Simulation summary

Experimentally, Si3N4 (phase not stated) has a mean surface energy of 1.8 J/m² (clean powder surface). At the PBE+D3 level, the (0001) surface of beta-Si3N4 [P63/m] (5.8 Å film) (remark: doubtful: it includes the strain energy of another functional's geometry) shows an E_surf of 2.85 J m-2.
At the PBEsol level, the BiPd(11-20) surface [P6₃/mmc] (8.5 Å film) shows a nearest-neighbor distance averaged over all atoms of 2.754 Å, a film thickness (nucleus to nucleus) of 6.397 Å and a shortest interatomic contact of 2.723 Å.
At the vdW-DF-cx level, the CuO(101) surface [P4₂/mmc] (12.6 Å film) shows a calculated bandgap energy of 0.00 eV.
At the PBE level, a neutral vacant S site in ordered CdS₀.₅Se₀.₅ [P3m1] (36-atom cell) shows a calculated largest gap near E_F of 1.382 eV and a calculated HOMO-LUMO gap of 1.382 eV.
At the rVV10 level, Ge₄S₂SeTe [Pm] shows a mean interatomic distance between sulfur and its 3 nearest neighbouring atoms of 2.515 Å.
According to vdW-DF-C09, a neutral vacant Ti site (site 1 of 2) in KLaTi₂O₆ [Cm] (30-atom cell) has a calculated largest gap near E_F of 1.837 eV and a calculated HOMO-LUMO gap of 0.000 eV.
According to SevenNet-l3i5 (machine-learned potential), YScTa₂O₈ [P2] has a Voigt–Reuss–Hill shear modulus of 54.52 GPa, a Young's modulus E in the Hill approximation of 145.2 GPa and a Poisson's ratio (Voigt–Reuss–Hill average) of 0.332.
At the r2SCAN level, the NiFe(11-20) surface [P-6m2] (6.2 Å film) (remark: doubtful: it includes the strain energy of another functional's geometry) shows an E_surf of 2.19 J m-2.
At the PBE+D3(BJ) level, a two-dimensional crystal of NbSSe [P-3m1] (2 layers) shows a DOS near E_F (about ±0.2 eV) of 0.870 states/eV per atom.
At the LDA level, a (100) thin film of NbWGe₂Si₂ (about 12 Å thick (on the ordered crystal's own axes), with V for the outermost Ge) shows a work function Φ of 4.26 eV.
According to LDA, the (111) surface of Be3Mn [Pm-3m] (5.6 Å film) (remark: doubtful) has a work function Φ of 5.31 eV.
According to PBE, a neutral vacant W site in TaWS₂Se₂ [P3m1] (24-atom cell) has a DOS near E_F (about ±0.4 eV) of 0.632 states/eV per atom.
At the PBEsol level, a neutral vacant Cd site (site 1 of 3) in Cd₃HgS₃Se [P3m1] (32-atom cell) (remark: doubtful) shows a net magnetic moment of the simulation cell (spin only) of 0.498 μ_B and a largest local magnetic moment (spin contribution) of 0.094 μ_B.
At the PBE level, Tl2Ga2SeTe3 [Cmcm] shows a unit-cell parameter a of 12.00 Å, a unit-cell parameter b of 12.20 Å, a c-axis length of 6.834 Å, a mass per unit volume of 6.703 g/cm3, a nearest-neighbor distance averaged over all atoms of 2.790 Å and a mean interatomic distance between selenium and its 2 nearest neighbouring atoms of 2.477 Å.
At the SCAN level, the ordered Ga₀.₄Al₀.₆As(11-20) surface [Cm] (8.0 Å film) shows an ionization energy of 5.44 eV.
According to LDA, Si substituting for Sb (next to 6 Se) in a sheet of Sb2Se2Te (under -1.6% of biaxial strain in its plane, 12.5% Si) has a geometric thickness (center to center of the outermost atoms) of 6.973 Å, a doped-site bond distance d_avg, averaged over the 6 nearest neighbours of 2.620 Å and a per-atom area change ΔA/A_0 of 0.000 %.